## Au<sub>2</sub>CdSnS<sub>3</sub>Se (space group Cm, no. 8)
WC results
computed smallest direct gap: 0.533 eV

## VF<sub>2</sub>Cl<sub>2</sub> (space group P2/c, no. 13), under 4.5 GPa
r²SCAN+D3(BJ) results
volume per atom: 16 Å³/atom

## HgZn<sub>5</sub>Se<sub>6</sub> (space group P3m1, no. 156)
DFT (PBEsol) results
G<sub>Hill</sub>: 24.92 GPa
aggregate Young's modulus Y (VRH): 65.89 GPa
elastic tensor component C<sub>11</sub>: 94.85 GPa
elastic tensor component C<sub>12</sub>: 46.81 GPa
elastic tensor component C<sub>13</sub>: 39.23 GPa

## H<sub>3</sub>OBr (space group R3m, no. 160)
SCAN+rVV10 results
remark: doubtful: it relaxed to a cell whose proportions differ from the given one's by over 8%
volume per atom: 12 Å³/atom

## NiPtCl<sub>6</sub> (space group R-3, no. 148)
BLYP results
computed E<sub>gap</sub>: 0.3 eV

## BaGaAlSe4 (space group P4/nbm), +1.5% biaxial strain in the (001) plane
MACE-MPA-0 (machine-learned potential) results
remark: without LO-TO splitting
maximum zone-center phonon frequency (no LO-TO splitting): 369 1/cm

## Al<sub>4</sub>PAsSb<sub>2</sub> (space group P3m1, no. 156)
rev-vdW-DF2 results
computed E<sub>gap</sub>: 0.3 eV

## Sr<sub>2</sub>CuSi (space group R3m, no. 160)
DFT (LDA) results
remark: doubtful: it includes the strain energy of another functional's geometry
formation energy: -0.3 eV atom⁻¹